| compound | symmetry | system | functional | remark | result |
|---|---|---|---|---|---|
| Ga7AlP3As5 | Cm, monoclinic | Te_As center (site 4 of 5), on 1 of 10 sublattice sites | r²SCAN | doubtful | ΔE_sub 1.44 eV |
| Zr6PdTe2 | P-62m, hexagonal | (10-10)-oriented surface, 13.3 Å slab | HISS | doubtful: it includes the strain energy of another functional's geometry | γ_surf 1.48 J m-2 |
| FeF2 | C2/m | (110) surface, 6.5 Å film | PBEsol | not the ground state | largest atomic spin magnetic moment 3.571 μ_B |
| PdFe2Cu2Ni2 | P-1 | - | EAM (force field) | - | θ_D from the mean sound velocity 319.9 K |
| GeSi7C2 | R3m | neutral C interstitial, 30-atom cell | TM | - | average DOS within approximately ±0.4 eV of the Fermi level 0.133 states/eV per atom |
| TaMo3 | P4/mmm, tetragonal | V_Mo⁰ center (next to 4 Mo and 4 Ta), 32-atom supercell, Ta-rich conditions | r²SCAN | - | E_form 3.62 eV |
| Ge8S3Se4Te | Cm | Sb substituting for Se (site 2 of 4), 1 in 12 | LDA | doubtful: it includes the strain energy of another functional's geometry | ΔE_sub 1.12 eV |
| IrRh3 | Pmmm | neutral Ir vacancy, 32-atom cell | HSE06 | - | average DOS within approximately ±0.4 eV of the Fermi level 0.886 states/eV per atom |
| V2CoPd | P4/mmm | (110) surface, 3.7 Å film | HSE12s | doubtful: it includes the strain energy of another functional's geometry | γ_surf 2.49 J m-2 |
| AgPd3Zn2Si4 | C2, monoclinic | - | PBEsol | - | bulk modulus B_0 123 GPa |
| IrInO4 | P21/c, monoclinic | - | r2SCAN+rVV10 | - | average DOS within approximately ±0.4 eV of the Fermi level 0.493 states/eV per atom |
| La2ScZrAs4 | P2/m | neutral La vacancy (site 1 of 2), 32-atom cell | BEEF-vdW | - | average DOS within approximately ±0.4 eV of the Fermi level 0.218 states/eV per atom |
| AlB4N4P | Cm, monoclinic | - | RPA@r2SCAN | - | formation enthalpy -0.82 eV/atom |
| YPdAuIn | F-43m | (110) surface, 4.8 Å film | PBEsol | - | γ_surf 1.07 J m-2 |
| LiAlP2S6 | - | Te_P center in a sheet, on 1 of 8 sublattice sites | HSE06 | - | conduction band minimum below the vacuum level 4.89 eV |
| VRhSb | F-43m, cubic | Vac_Rh⁰ center, 24-site supercell | r²SCAN | - | average DOS within approximately ±0.4 eV of the Fermi level 0.494 states/eV per atom; spin polarization near E_F 54.00 %; total spin moment per cell 9 μ_B; largest atomic spin magnetic moment 2.377 μ_B |